Simulation summary

PBE gives monoclinic SnSi₇Ge₈ (space group Cm) (+1.2% biaxial strain in the (100) plane) a V/N of 23.3 Å³/atom.